Calculations on Sr2HfSnO6 in Fm-3m with MACE-MPA-0+D3(BJ) (machine-learned potential) yield a volume of 13.7 Å³/atom.
Calculations on Cr₂AgO₄ in Fd3̄m with PBE+U yield a lattice constant a of 8.728 Å.
With DFT-r2SCAN, we obtain for a 2D slab of vanadium disulfide a lowest optical phonon at the zone centre (negative if imaginary) of 213.6 cm⁻¹.
With DFT-PBEsol, we obtain for CrTiZrN₃ in Imm2 a density of states within about 0.2 eV of the Fermi level of 0.363 states/eV per atom, a spin polarisation near the Fermi level of -17.00 % and a largest spin moment on one atom of 2.391 μB.